formula; system; functional; remark; result
SiO2(101) (α-cristobalite, 4.9 single silanols/nm²); "band of the Hf-O stretch of O bonded to Hf and Mg (mixed with the Mg-O stretch of O bonded to Hf and Mg; one mode per cell) at the reacting site after the step Mg-O-H* + HfCl4 → Mg-O-HfCl3* + HCl (earlier: MgCp2 binds at O-H and loses Cp as CpH, then H2O replaces the grafted group's Cp with OH, releasing CpH), lateral cell size 1.6 nm²"; DFT-PBEsol; "not checked against measurements; the product may have lower forms; rough, from few k-points"; in-plane infrared intensity Ix + Iy per cell 450 km/mol
NH2/NH-terminated β-Si3N4(0001) (6.0 NH2 nm⁻², 6.0 NH nm⁻²); band of the antisymmetric N-H stretch of weakly hydrogen-bonded NH2 bonded to Si (3 modes per cell) at the reacting site before the step N-H* + RuCp2 → N-Ru(C5H5)* + CpH, lateral cell size 1.5 nm²; rev-vdW-DF2; not checked against measurements; infrared intensity per cell for polarization perpendicular to the surface 11 km/mol
2×1-reconstructed (100) face of silicon with one hydrogen atom chemisorbed on every dimer atom; "band of the bend of BH bonded to B and Si (the higher in wavenumber of 2 such; one mode per cell) at the reacting site after the step Si-H* + B2H6 → Si-B2H5* + H2, lateral cell size 1.2 nm²"; r²SCAN+rVV10; "not checked against measurements; the product may have lower forms"; infrared intensity per cell for polarization perpendicular to the surface 10 km/mol
clean Mo(110) surface; "band of the umbrella of CH3 bonded to C (the higher in wavenumber of 2 such; 2 modes per cell) at the reacting site after the step Ru(dmbd)(CO)3 → Ru(dmbd)(CO)2* + CO* (dmbd = 2,3-dimethylbutadiene), lateral cell size 1.1 nm²"; r²SCAN+rVV10; "not checked against measurements; the product may have lower forms"; infrared intensity per cell for polarization perpendicular to the surface 1.8 km/mol